AlGaMn$_2$Ge$_2$ (P4mm, #99) by PBEsol -> mean atomic volume 14.5 A^3/atom